Computed values

| crystal | symmetry | system | theory | remark | result |
|---|---|---|---|---|---|
| Sc3InN4 | C2/m | +1.5% biaxial strain in the (001) plane | PET-OMat-S (machine-learned potential) | - | strain energy Es 5.772 meV/atom; mean in-plane stress σ∥ (positive = tensile) 5.043 GPa |
| tetragonal ZrMoC₂ | P4/mmm, tetragonal | (001)-plane biaxial strain: +1.5%, cell clamped out of plane | PBEsol | doubtful | strain energy Es 10.62 meV/atom |
| FeCo2 | C2/m | -1.5% uniaxial strain along [001] | MEAM (force field) | - | strain energy Es 2.912 meV/atom; uniaxial stress σ (positive in tension) -5.659 GPa |
| tetragonal ScGaP₂O₈ | P4̄, tetragonal | (001)-plane biaxial strain: -1% | HSEsol | doubtful: it includes the strain energy of another functional's geometry | strain energy Es 0.537 meV/atom |
| tetragonal NbRu | - | uniaxial strain ε = -2.4% along [110] | PBEsol | doubtful | strain energy Es 4.897 meV/atom |
| monoclinic Ti₂V₂Si₃Pd | Pm, monoclinic | uniaxial strain ε = +2% along [001] | MACE-MPA-0 (machine-learned potential) | - | strain energy Es 1.489 meV/atom; uniaxial stress σ (positive in tension) 1.636 GPa |
| Tl8C4Te2SeS | R3m | +2% biaxial strain in the (11-20) plane | PBE+D4 | doubtful: it includes the strain energy of another functional's geometry | strain energy Es -0.838 meV/atom |
| trigonal In₃GaSe₄ | P3m1, trigonal | (0001)-plane biaxial strain: -2% | PBE+D3(BJ) | - | strain energy Es 6.674 meV/atom; mean in-plane stress σ∥ (positive = tensile) -1.816 GPa |